Simulation summary

Task: estimate the DFT (r2SCAN) result for an isolated sheet of Sn$_{3}$SiS$_{4}$Se$_{4}$ (remark: doubtful: the cell and its end members may not have kept one structure).
Answer: energy of mixing from SiSSe and SnSSe as such sheets 32.61 meV/atom